crystal; space group; system; functional; remark; result
CaPbAl₄Se₈; No. 89; -; revPBE; doubtful: it includes the strain energy of another functional's geometry; enthalpy of formation -1.1 eV atom⁻¹
GeBiSb₃Te₇; No. 156; (0001) biaxial strain, ε = +1.5%; r2SCAN+rVV10; -; "cell parameter a 4.361 angstrom; c-axis length 23.78 angstrom; crystal density 6.530 g/cm^3; average nearest-neighbor distance 3.038 angstrom; shortest bond length from Sb to its first coordination sphere 3.018 angstrom; longest Sb–neighbour distance in the first coordination sphere 3.196 angstrom"
Ba₂AlNbO₆; No. 123; using the Ba₂FeNbO₆ cell parameters; DFT (LDA); -; calculated energy band gap 0.4 eV
WZ InAs; -; (11-20) biaxial strain, ε = +1.2%; SevenNet-l3i5 (machine-learned potential); -; lowest optical-branch frequency at the BZ center (negative for an imaginary mode) 48.84 cm-1
GaAlN2; P3m1; +0.75% biaxial strain in the (11-20) plane; DFT (PBE); -; "cell parameter a 3.186 angstrom; c-axis length 5.181 angstrom; crystal density 4.574 g/cm^3; average nearest-neighbor distance 1.929 angstrom; shortest bond length from N to its first coordination sphere 1.917 angstrom; longest N–neighbour distance in the first coordination sphere 1.994 angstrom"
ZrSnGe₄Si₂O₁₆; No. 8; -1.6% uniaxial strain parallel to [001]; DFT (r2SCAN); -; "longest Zr–neighbour distance in the first coordination sphere 2.103 angstrom; mean ε_trans 0.453 %"
PdO₂; No. 136; pressurized to 8 GPa; PW91; -; mean atomic volume 11 A^3/atom
Sn4GeSi3; Pmm2; +2.4% biaxial strain in the (010) plane; DFT (PBE); -; "energy relative to the unstrained structure 10.54 meV atom⁻¹; avg. in-plane stress (+ = tension) 2.386 GPa"